Simulation summary

r2SCAN + SOC run on BaSrAuP (#216) (remark: The undoped crystal's own electrons and holes change the coefficient by 10 μV/K or more up to 10¹⁹ per cm³ at 900 K, and the second set's often at heavier doping and lower temperature too. Those values hang on the gap, and on giving electrons and holes the same relaxation time. r2SCAN usually makes a gap too narrow. HSE06 gives these bands a gap of 0.91 eV) finished: number density of carriers of each sign without doping at 600 K = 4.6e+16 cm^-3, number density of carriers of each sign without doping at 900 K = 1.3e+18 cm^-3
HSE06 + SOC run on HgGa2Se2 (#166) finished: number density of carriers of each sign without doping at 900 K = 1.7e+15 cm^-3
HSE06 + SOC run on Ag2GeTe3 (#36) finished: number density of carriers of each sign without doping at 300 K = 4.2e+14 cm^-3, number density of carriers of each sign without doping at 600 K = 1.7e+17 cm^-3, number density of carriers of each sign without doping at 900 K = 2.6e+18 cm^-3
HSE06 + SOC run on NbRhSi (#62) finished: number density of carriers of each sign without doping at 300 K = 5.2e+20 cm^-3, number density of carriers of each sign without doping at 600 K = 6.1e+20 cm^-3, number density of carriers of each sign without doping at 900 K = 7.6e+20 cm^-3
HSE06 + SOC run on AgMgInSe3 (#8) finished: number density of carriers of each sign without doping at 900 K = 2.3e+16 cm^-3
HSE06 + SOC run on In2SiS3 (#2) finished: number density of carriers of each sign without doping at 600 K = 3.4e+15 cm^-3, number density of carriers of each sign without doping at 900 K = 1.7e+17 cm^-3
HSE06 + SOC run on Ca4Cu3Zn2P5 (P63/mmc) finished: number density of carriers of each sign without doping at 300 K = 3.4e+14 cm^-3, number density of carriers of each sign without doping at 600 K = 2.7e+17 cm^-3, number density of carriers of each sign without doping at 900 K = 3.3e+18 cm^-3
r2SCAN + SOC run on CuAlTeSe (#24) (remark: The undoped crystal's own electrons and holes change the coefficient by 10 μV/K or more up to 10¹⁸ per cm³ at 900 K, and the second set's often at heavier doping and lower temperature too. Those values hang on the gap, and on giving electrons and holes the same relaxation time. r2SCAN usually makes a gap too narrow. HSE06 gives these bands a gap of 1.70 eV) finished: number density of carriers of each sign without doping at 600 K = 4.9e+14 cm^-3, number density of carriers of each sign without doping at 900 K = 4.2e+16 cm^-3